DFT results

r²SCAN gives Cd2CuInS4 in I-42m, #121 a hole effective mass mh* harmonically averaged over directions of 0.393 m_e.